First-principles data

| crystal | system | method | remark | result |
|---|---|---|---|---|
| ferroelectric orthorhombic ZrO2 (space group Pca21) with 3.12% of the anion sites occupied by N and 3.12% by Cl | stress-free, Zr32O60N2Cl2 cell, single domain, axis 1 the long one and 3 along the polarization as counted from fluorite | HSE06 hybrid DFT | not checked against measurements | stiffness matrix element C11 331 GPa; stiffness matrix element C22 374 GPa; stiffness matrix element C33 376 GPa; stiffness matrix element C23 121 GPa; stiffness matrix element C13 86 GPa; stiffness matrix element C12 123 GPa |
| polar o-HfO2 with 6.25% of the cations replaced by Ba and 3.12% of the O sites left vacant as compensation | (001) film at -2% biaxial strain, one quasi-random Hf30Ba2O62 cell, single domain, axis 1 the long one and 3 along the polarization as counted from fluorite | DFT (PBEsol) | not checked against measurements | stiffness matrix element C11 402 GPa; stiffness matrix element C22 328 GPa; stiffness matrix element C33 360 GPa; stiffness matrix element C23 125 GPa; stiffness matrix element C13 129 GPa; stiffness matrix element C12 168 GPa |
| cation-deficient wurtzite Zn0.67Mg0.33O with 2.08% of cation sites vacant to compensate La on 4.17% of cation sites | stress-free, one quasi-random Zn29Mg16La2O48 cell, single domain | DFT-LDA | not checked against measurements | stiffness matrix element C11 176 GPa; stiffness matrix element C12 104 GPa; stiffness matrix element C13 96 GPa; stiffness matrix element C33 172 GPa; stiffness matrix element C44 38 GPa |
| polar o-Hf0.75Zr0.25O2 with 3.12% of the cations replaced by Ge | stress-free, one quasi-random Hf23Zr8GeO64 cell, single domain, axis 1 the long one and 3 along the polarization as counted from fluorite | DFT (PBEsol) | not checked against measurements | stiffness matrix element C11 352 GPa; stiffness matrix element C22 384 GPa; stiffness matrix element C33 382 GPa; stiffness matrix element C23 129 GPa; stiffness matrix element C13 108 GPa; stiffness matrix element C12 137 GPa |
| cation-codoped polar orthorhombic HfO2 containing Y (12.5% of cation sites) and Mo (6.25% of cation sites) | stress-free, one quasi-random Hf26Y4Mo2O64 cell, single domain, axis 1 the long one and 3 along the polarization as counted from fluorite | HSE06 hybrid DFT | not checked against measurements | stiffness matrix element C11 271 GPa; stiffness matrix element C22 364 GPa; stiffness matrix element C33 368 GPa; stiffness matrix element C23 115 GPa; stiffness matrix element C13 73 GPa; stiffness matrix element C12 103 GPa |
| polar orthorhombic (Pca21) ZrO2 with Mg on 6.25% of the cation sites and Nb on 12.5% of the cation sites | stress-free, one quasi-random Zr26Nb4Mg2O64 cell, single domain, axis 1 the long one and 3 along the polarization as counted from fluorite | DFT-LDA | not checked against measurements | stiffness matrix element C11 371 GPa; stiffness matrix element C22 375 GPa; stiffness matrix element C33 362 GPa; stiffness matrix element C23 125 GPa; stiffness matrix element C13 113 GPa; stiffness matrix element C12 150 GPa |
| polar orthorhombic (Pca21) HfO2 with Li on 6.25% of the cation sites and compensating vacancies on 4.69% of the O sites | stress-free, one quasi-random Hf30Li2O61 cell, single domain, axis 1 the long one and 3 along the polarization as counted from fluorite | DFT (PBEsol) | not checked against measurements | stiffness matrix element C11 284 GPa; stiffness matrix element C22 364 GPa; stiffness matrix element C33 380 GPa; stiffness matrix element C23 125 GPa; stiffness matrix element C13 105 GPa; stiffness matrix element C12 134 GPa |
| Sc,Cl-codoped polar orthorhombic ZrO2 (Pca2₁) with Sc on 6.25% of cation sites and Cl on 3.12% of anion sites | stress-free, one quasi-random Zr30Sc2O62Cl2 cell, single domain, axis 1 the long one and 3 along the polarization as counted from fluorite | r2SCAN+rVV10 | not checked against measurements | stiffness matrix element C11 358 GPa; stiffness matrix element C22 362 GPa; stiffness matrix element C33 344 GPa; stiffness matrix element C23 115 GPa; stiffness matrix element C13 96 GPa; stiffness matrix element C12 139 GPa |
| anion-substituted WZ GaN ([As] = 4.17% of anions) | stress-free, Ga48N46As2 cell, single domain | DFT (PBEsol) | not checked against measurements | stiffness matrix element C11 325 GPa; stiffness matrix element C12 122 GPa; stiffness matrix element C13 88 GPa; stiffness matrix element C33 363 GPa; stiffness matrix element C44 86 GPa |
| cation-deficient wurtzite ZnO with 4.17% of cation sites vacant to compensate Sc on 8.33% of cation sites | stress-free, one quasi-random Zn42Sc4O48 cell, single domain | DFT (PBEsol) | not checked against measurements | stiffness matrix element C11 178 GPa; stiffness matrix element C12 111 GPa; stiffness matrix element C13 89 GPa; stiffness matrix element C33 120 GPa; stiffness matrix element C44 35 GPa |
| cation-codoped polar orthorhombic HfO2 containing Mg (3.12% of cation sites) and Ta (6.25% of cation sites) | stress-free, one quasi-random Hf29Ta2MgO64 cell, single domain, axis 1 the long one and 3 along the polarization as counted from fluorite | r2SCAN+rVV10 | not checked against measurements | stiffness matrix element C11 397 GPa; stiffness matrix element C22 412 GPa; stiffness matrix element C33 401 GPa; stiffness matrix element C23 131 GPa; stiffness matrix element C13 113 GPa; stiffness matrix element C12 151 GPa |
| wurtzite GaN with Fe on 4.17% of the cation sites | stress-free, one quasi-random Ga46Fe2N48 cell, single domain | DFT-LDA | not checked against measurements | stiffness matrix element C11 359 GPa; stiffness matrix element C12 139 GPa; stiffness matrix element C13 104 GPa; stiffness matrix element C33 401 GPa; stiffness matrix element C44 93 GPa |
| cation-codoped polar orthorhombic HfO2 containing Ba (6.25% of cation sites) and W (6.25% of cation sites) | stress-free, one quasi-random Hf28Ba2W2O64 cell, single domain, axis 1 the long one and 3 along the polarization as counted from fluorite | r2SCAN+rVV10 | not checked against measurements | stiffness matrix element C11 296 GPa; stiffness matrix element C22 361 GPa; stiffness matrix element C33 345 GPa; stiffness matrix element C23 129 GPa; stiffness matrix element C13 91 GPa; stiffness matrix element C12 123 GPa |
| polar o-HfO2 with 18.8% of the cations replaced by Tb and 4.69% of the O sites left vacant as compensation | stress-free, one quasi-random Hf26Tb6O61 cell, single domain, axis 1 the long one and 3 along the polarization as counted from fluorite | r2SCAN meta-GGA | not checked against measurements; the polar phase is strongly distorted | stiffness matrix element C11 359 GPa; stiffness matrix element C22 394 GPa; stiffness matrix element C33 381 GPa; stiffness matrix element C23 130 GPa; stiffness matrix element C13 114 GPa; stiffness matrix element C12 135 GPa |
| polar orthorhombic (Pca21) HfO2 with Sc on 3.12% of the cation sites and P on 3.12% of the cation sites | stress-free, one quasi-random Hf30ScPO64 cell, single domain, axis 1 the long one and 3 along the polarization as counted from fluorite | DFT (PBEsol) | not checked against measurements | stiffness matrix element C11 347 GPa; stiffness matrix element C22 363 GPa; stiffness matrix element C33 363 GPa; stiffness matrix element C23 129 GPa; stiffness matrix element C13 112 GPa; stiffness matrix element C12 134 GPa |